K<sub>2</sub>MgGeS<sub>4</sub> in I-42m; DD-PBE0; calculated bandgap energy: 4.8 eV
Ni5Al in Cmmm, -4.5% uniaxial strain along [001], other dimensions held; PBEsol; near-Fermi-level density of states (DOS, window half-width ≈ 0.2 eV): 1.093 states/eV per atom; spin polarization ratio near the Fermi energy: -38.48 %; maximum atom-resolved spin moment: 0.277 μ_B; energy relative to the unstrained structure: 20.19 meV/atom; stress along the uniaxial loading direction (positive for tension): -14.02 GPa
InAl<sub>5</sub>P<sub>3</sub>Sb<sub>3</sub> in P3m1; HSE06; calculated bandgap energy: 0.3 eV
Ag5InGe in P4/mmm; PBEsol; average volume per atom: 18 Å³ per atom
KNO<sub>3</sub> in R3m, ε<sub>biax</sub> = +1% in the (10-10) plane, all other strains zero; HSE06@PBE; calculated lowest direct bandgap: 5.162 eV
Ga<sub>3</sub>PO<sub>7</sub> in R3m, using the Al<sub>3</sub>PO<sub>7</sub> cell parameters; LDA; calculated lowest direct bandgap: 4.445 eV
Rb<sub>2</sub>Na<sub>2</sub>ThO<sub>4</sub> in C2/m; SevenNet-l3i5 (machine-learned potential) (remark: without LO-TO splitting); top zone-centre optical mode: 495 cm^-1
Cr<sub>3</sub>N<sub>2</sub> in R-3m; PET-OMat-S (machine-learned potential); wavenumber of the lowest-lying optical phonon at the Brillouin zone centre (negative if imaginary): 87.22 cm^-1